Within r2SCAN, tetragonal ScBi₂O₄Br (space group No. 123) is found to have a mean electron effective mass of 0.26 electron masses.
RbK2Cu3As2 (space group R-3m) was studied in r2SCAN (remark: doubtful), where its mean electron effective mass equals 0.37 electron masses.
Within HSE06, YTaN2O (space group Pmc21) is found to have a mean electron effective mass of 0.59 electron masses.
Within PBEsol, Ba2SrCaTe4 (space group P2/m) (remark: doubtful) is found to have a mean electron effective mass of 0.35 electron masses.